A neutral zinc-site vacancy (site 4 of 4) in Rh2PdZn9 (P4/mmm, no. 123) (48-atom supercell) was studied in PBEsol, where its N(E) within ~0.4 eV of EF equals 0.402 states/eV per atom.

A neutral O interstitial in Pd9AgBi2 (P4/mmm) (24-atom cell) was studied in BLYP, where its N(E) within ~0.4 eV of EF equals 0.658 states/eV per atom.

Substitutional germanium on the silicon site in LaRu2Si2N (I4/mmm, no. 139) (doped with 25% germanium) was studied in r²SCAN, where its N(E) within ~0.4 eV of EF equals 0.354 states/eV per atom.

Ag substituting for Bi in Ga2SnBi2 (I4/mmm) (1 in 10) was studied in PBEsol, where its N(E) within ~0.4 eV of EF equals 0.500 states/eV per atom.

A neutral Br vacancy (site 2 of 2) in WTlOBr4 (C2/m) (28-atom cell) was studied in vdW-DF-cx, where its N(E) within ~0.4 eV of EF equals 0.594 states/eV per atom.

Within r²SCAN, Rh3Pt13 (Amm2, no. 38) is found to have a N(E) within ~0.4 eV of EF of 1.542 states/eV per atom.

Within HSE06, substitutional indium on the silicon site (site 2 of 4) in HfTi4Mo3Si8 (Pmm2, no. 25) (on 1 of 16 sublattice sites) is found to have a N(E) within ~0.4 eV of EF of 0.392 states/eV per atom.

Within LDA, V3Ir5 (Amm2, no. 38) is found to have a N(E) within ~0.4 eV of EF of 0.861 states/eV per atom.